DFT results

formula, symmetry, case, method, remark, "energy of the true interstitial relative to the lowest-energy configuration, in which it occupies a host site [eV]"
Ta5N6, "P6_3/mcm, No. 193", Bi_{i} diffusion, r2SCAN, not checked against measurements; the ideal crystal is unstable in this method, 0.22
Pd2Si, "P-62m, No. 189", Pt_{i} diffusion, optB86b-vdW on r2SCAN geometries, not checked against measurements, 0.06